First-principles data

RPBE//r²SCAN+rVV10 gives the reaction O-H* + O-SiMe(OMe)2* → (O)2SiMe(OMe)* + MeOH (later ligand exchange; following O-H* + SiMe(OMe)3 → O-SiMe(OMe)2* + MeOH; the grafted Si is bonded to one O of the surface) on non-crystalline SiO2 bearing 4.1 surface OH groups per nm² (1.45 nm² cell) (remark: r2SCAN+rVV10 missed its lab check on barriers; one patch of a glass that a learned potential made) an Ea of 1.51 eV and a reverse activation barrier Ea,r with respect to the adsorbed products of 1.32 eV.